DFT results

CoZrF6 [R-3], at 3 GPa / r²SCAN / highest spin moment of any atom 2.697 μ_B